BEEF-vdW on rev-vdW-DF2 geometries gives an ordered monolayer of the carboxylic acid C7HF5O2 (R-COOH → RCOO* + ½ H2, R = pentafluorophenyl) on bare Al(111) (2.9 molecules per nm², 1 per cell) (remark: not checked against measurements; a thicker slab binds a little more weakly) an energy change per molecule on reaction of the gas with the uncoated surface (negative if energy is released) of -2.01 eV. r²SCAN+rVV10 on rev-vdW-DF2 geometries predicts that an ordered monolayer of the phosphonic acid C7H9O3P (R-PO(OH)2 → RPO3H* + H*, R = benzyl, H* on a surface anion) on adsorbate-free monoclinic WO3(001) surface (3.69 molecules per nm², 2 per cell) (remark: not checked against measurements; protons moved, so the layer isn't quite the equation's product) has an energy change per molecule on reaction of the gas with the uncoated surface (negative if energy is released) of -2.50 eV. rev-vdW-DF2 gives an ordered monolayer of the phosphonic acid C6H2F5O3P (R-PO(OH)2 → RPO3H* + ½ H2, R = pentafluorophenyl) on pristine (100) facet of Cu (2.63 molecules per nm², 1 per cell) (remark: not checked against measurements) an energy change per molecule on reaction of the gas with the uncoated surface (negative if energy is released) of -1.83 eV, an area-normalized reaction energy with respect to the uncoated substrate and the vapor (negative values favorable) of -4.8 eV/nm² and a substrate work function before coating of 4.81 eV. rev-vdW-DF2 predicts that an ordered monolayer of the silanetriol C4H12O3Si (O-H* + R-Si(OH)3 → O-Si(OH)2R* + H2O, R = butyl) on hydroxylated m-HfO2(-111) surface, 2.3 terminal OH groups and 2.3 bridging OH groups per nm² (2.29 molecules per nm², 1 per cell) (remark: not checked against measurements; the silanes aren't cross-linked; protons moved, so the layer isn't quite the equation's product; includes a rearrangement of the surface) has an energy change per molecule on reaction of the gas with the uncoated surface (negative if energy is released) of -1.79 eV and an area-normalized reaction energy with respect to the uncoated substrate and the vapor (negative values favorable) of -4.1 eV/nm². r²SCAN+rVV10 on rev-vdW-DF2 geometries gives an ordered monolayer of the carboxylic acid C12H24O2 (R-COOH → RCOO* + H*, R = undecyl, H* on a surface anion) on bare TiO2(110) in the rutile structure (3.49 molecules per nm², 2 per cell) (remark: not checked against measurements; sensitive to the slab's thickness) an energy change per molecule on reaction of the gas with the uncoated surface (negative if energy is released) of -2.60 eV. optB88-vdW on rev-vdW-DF2 geometries gives an ordered monolayer of the alcohol C8H18O (R-OH → RO* + ½ H2, R = octyl) on pristine (111) facet of Rh (4.6 molecules per nm², 2 per cell) (remark: not checked against measurements) an energy change per molecule on reaction of the gas with the uncoated surface (negative if energy is released) of -1.20 eV.